amorphous InZnO_x (In/Zn = 1/3), In atom (neighbours O at 2.09, 2.12, 2.13, 2.14 and 2.15 Å; nearest metal Zn at 2.96 Å), defect-free, quenched sample 4 | r2SCAN meta-GGA (remark: not checked against measurements; a learned potential made the glass) | initial-state In 1s core-level shift (CLS) from the mean In binding energy in the defect-free film: -0.28 eV
amorphous phase of In-Ga-Zn-O with 10:1:1 cation stoichiometry, In atom (bonded to 5 O; 3.79 Å from the defect) at an O vacancy holding one H (charge -1; as H on metal; the missing O was bonded to 3 In; nearest metals In at 2.1 Å, In at 2.2 Å, In at 2.4 Å, Ga at 2.9 Å and In at 3.5 Å) | r2SCAN meta-GGA (remark: not checked against measurements; a learned potential made the glass; it may ionize in a larger cell; metals trap two of the electrons, and in HSE06 such forms are almost never as stable as charge +1; includes a lasting rearrangement of the glass; without the cell's charged background, about 0.2 eV higher per unit of positive charge; with the core hole its sign may differ) | initial-state In 1s core-level shift (CLS) from the mean In binding energy in the defect-free film: -0.09 eV | initial-state ΔBE(In 1s) vs. the same atom without the defect: 0.03 eV